crystal & symmetry & case & theory & result \\
\hline
CaRuNiGa2 & I-4m2 & (100) surface, 6.2 Å film & r2SCAN meta-GGA & mean nearest-neighbour distance 2.509 Å; distance between the top and bottom atomic planes of the slab 4.448 Å; separation of the closest pair of atoms 2.301 Å \\
Ga2SeS & Pmn21 & sheet, 2 layers & HSE06+D3 & mean nearest-neighbour distance 2.364 Å; vertical distance between the top and bottom atoms 12.99 Å; average spacing between neighboring layers 8.134 Å \\
InAl8(001) surface & I4/mmm & 4.0 Å slab & r2SCAN meta-GGA & mean nearest-neighbour distance 2.793 Å; distance between the top and bottom atomic planes of the slab 3.813 Å; separation of the closest pair of atoms 2.750 Å \\
TiPdNiAu(100) surface & I-4m2 & 5.8 Å slab & r2SCAN meta-GGA & mean nearest-neighbour distance 2.601 Å; distance between the top and bottom atomic planes of the slab 4.066 Å; separation of the closest pair of atoms 2.502 Å \\
ZrNi4P2(001) surface & P4_2/mnm & 5.3 Å slab & r2SCAN meta-GGA & mean nearest-neighbour distance 2.272 Å; distance between the top and bottom atomic planes of the slab 3.715 Å; separation of the closest pair of atoms 2.189 Å \\
ZnTa2O6 (zinc tantalate) & Imm2 & (100) surface, 8.4 Å slab & HSE06 hybrid DFT & mean nearest-neighbour distance 1.872 Å; distance between the top and bottom atomic planes of the slab 8.256 Å; separation of the closest pair of atoms 1.805 Å \\
SrPd4Si2(001) surface & P4_2/mnm & 7.5 Å slab & r2SCAN meta-GGA & mean nearest-neighbour distance 2.513 Å; distance between the top and bottom atomic planes of the slab 6.276 Å; separation of the closest pair of atoms 2.392 Å \\
K3Sb2(110) surface & C2/c & 6.4 Å slab & r2SCAN meta-GGA & mean nearest-neighbour distance 3.203 Å; distance between the top and bottom atomic planes of the slab 4.120 Å; separation of the closest pair of atoms 2.892 Å \\